Computed values

Q: What does hybrid DFT (HSE06) give for the (001) surface of Be2Sn2As3P (space group C2) (ending in As over Sn, from the bulk band edges)?
A: The EA is 3.49 eV.

Q: What does DFT (r2SCAN) give for monoclinic W$_{17}$O$_{47}$ (space group P2/m, #10)?
A: The formation energy per atom is -2.31 eV per atom.

Q: What does DFT (r2SCAN) give for the (001) surface plane of orthorhombic CaBiVO$_{5}$ (space group Pbca, #61) (outermost layer O, subsurface O, from the bulk band edges)?
A: The ionization potential (IP) is 7.15 eV.

Task: estimate the RPA+ on r2SCAN's orbitals result for diffusion of the N$_{O}$-V$_{O}$ complex in gallia (Ga$_{2}$O$_{3}$) (β-phase, q=-1) (remark: this method missed its lab check).
Answer: [0 1 0] migration barrier 4.06 eV

Q: What does DFT (r2SCAN) give for the (101) surface of Co3Sn2 (space group Pnma) (ending in Sn over Co2Sn)?
A: The vacuum work function is 4.55 eV.

Task: estimate the r2SCAN+rVV10 result for the (10-10) surface plane of trigonal Sr$_{3}$Mg$_{2}$Cu$_{2}$Sb$_{4}$ (space group P-3m1, #164) (outermost layer half a plane of Sr, subsurface MgCuSb$_{2}$, from the bulk band edges).
Answer: EA 1.80 eV

Task: estimate the DFT (r2SCAN) result for the (001) surface plane of orthorhombic Mn$_{5}$Co$_{6}$Ga (space group Cmmm, #65) (outermost layer Mn$_{2}$Ga, subsurface 3 Co and, on the other side, outermost layer 3 Co, subsurface 3 Mn).
Answer: mean surface energy γ 2.14 J/m^2 and average isotropic surface stress (positive = tensile) 1.4 N/m

Task: estimate the r2SCAN+rVV10 with HSE06 band edges result for a bromine vacancy (V$_{Br}$) in orthorhombic C$_{6}$H$_{7}$BrO$_{3}$ (space group P2$_{1}$2$_{1}$2$_{1}$, #19) (in equilibrium with the host's decomposition products).
Answer: formation energy at the VBM for charge state +1 0.85 eV, formation energy at the VBM for charge state 0 1.65 eV and formation energy at the VBM for charge state -1 5.60 eV

Task: estimate the r2SCAN with HSE06 band edges result for interstitial oxygen (O$_{i}$) in monoclinic lithium hexatitanate (Li$_{2}$Ti$_{6}$O$_{13}$) (space group C2/m, #12).
Answer: unpaired electron count at charge +3 1, unpaired electron count at charge +2 0.00, unpaired electron count at charge +1 1, unpaired electron count at charge 0 0.00 and unpaired electron count at charge -2 0.00

Q: What does DD-RSH-CAM give for a silicon-on-aluminum substitution (Si$_{Al}$) in orthorhombic ZnAlON (space group Pmc2$_{1}$, #26)?
A: The (0/+) defect level above the top of the valence band is 4.41 eV and the (0/+) defect level below the bottom of the conduction band is 0.05 eV.

Task: estimate the DFT (r2SCAN) result for the (110) surface of fluorite-type PtGa2 (space group Fm-3m) (ending in half a plane of PtGa2 over PtGa2).
Answer: vacuum work function 4.53 eV

Task: estimate the DFT (r2SCAN) result for the (001) surface plane of orthorhombic W$_{2}$MoCoB$_{3}$ (space group Cmcm, #63) (outermost layer MoB, subsurface WB).
Answer: vacuum work function 4.00 eV